chalcopyrite lithium indium ditelluride, wavelength: 470, thickness: 400, diameter: 20, bias: 0.8, gap: HSE06, bands: semilocal | a photodiode's simulation (drift-diffusion, with HSE06's gap and AMSET on r2SCAN's bands) | photodiode 3 dB bandwidth 32.59 GHz | photodiode quantum efficiency (QE) at 470 nm 99 % | bandwidth-efficiency product (BEP) 32.33 GHz | J<sub>sat</sub> 5254.8 A/cm²
zinc gallium tin nitride (ZnGa<sub>2</sub>SnN<sub>4</sub>) (space group I-4, no. 82), temperature: 300, grain: 20 | HSE06 hybrid DFT | κ<sub>L</sub> along the highest-κ<sub>L</sub> direction (BTE, HSE06, 300 K) 66.67 W/(m·K) | HSE06-BTE average κ<sub>lat</sub> at room temperature with no isotope scattering 73.91 W/(m·K) | 4-phonon scattering normalised by total scattering for heat-transporting modes at room temperature (phonon Boltzmann equation, HSE06 hybrid DFT) 3.4 % | HSE06 BTE mean free path Λ<sub>50</sub> at 50% thermal conductivity accumulation at room temperature 322.6 nm | a-axis lattice thermal conductivity at room temperature (BTE, HSE06) 65.23 W/(m·K) | b-axis lattice thermal conductivity at room temperature (HSE06, phonon BTE) 65.23 W/(m·K)
Sc<sub>3</sub>As<sub>2</sub>Te (space group P-3m1, no. 164), spin-orbit: if heavy | Ziman's formula (on r2SCAN's electron-phonon coupling, with PBEsol's spin-orbit correction) | d ln ρ<sub>e</sub>-ph/dT at room temperature (r2SCAN, SOC-corrected where applicable) 0.380 % per K
mercury zinc sulfide (Hg<sub>3</sub>ZnS<sub>4</sub>) (space group P-43m, no. 215) | r2SCAN+rVV10 | modulus of rigidity 17 GPa | elastic modulus (E) 46 GPa
Nb2Si3As (space group P4mm) | r2SCAN meta-GGA | ΔH<sub>f</sub> -0.53 eV/atom
CaAl<sub>2</sub>GeO<sub>6</sub> (space group P2<sub>1</sub>/c, no. 14) | HSE06 hybrid DFT | computed VBM–CBM gap 5.61 eV
Li2SrSiTe4 (space group Pnma) | HSE06 hybrid DFT | computed VBM–CBM gap 2.46 eV
lutetium zirconium nitride (Lu<sub>2</sub>ZrN<sub>3</sub>) (space group P-3m1, no. 164), (10-12) slab | r2SCAN meta-GGA | surface energy σ 1.44 J m-2
CuBO<sub>2</sub> (space group I-42d, no. 122), temperature: 300 | r2SCAN+U | r²SCAN+U Boltzmann transport lattice thermal conductivity κ<sub>lat</sub> along [001] at room temperature 11.10 W/(m·K)
Te<sub>7</sub>S<sub>2</sub> (space group C2, no. 5), temperature: 300, bands: hse06, carriers: electrons, doping: 19 | perturbation theory (r2SCAN) | clamped-ion permittivity ε<sub>∞</sub> used for AMSET transport calculations 18.5
cobalt iron rhodium oxide (CoFe<sub>3</sub>Rh<sub>8</sub>O<sub>16</sub>) (space group P-4m2, no. 115) | r2SCAN+U | bulk modulus B<sub>0</sub> 197 GPa
Li<sub>2</sub>LuYFe<sub>2</sub>H<sub>12</sub> (space group I-42d, no. 122) | r2SCAN meta-GGA | modulus of rigidity 57 GPa